DFT results

formula  space group  case  method  instantaneous on-site magnetic moment along a single axis from dynamical mean-field theory applied to the frontier bands [Bohr magnetons]
hexagonal K$_2$NbSe$_3$  P6$_3$/mcm  bands: r2scan, kelvin: 600  r2SCAN+DMFT on the frontier bands at 600 K  1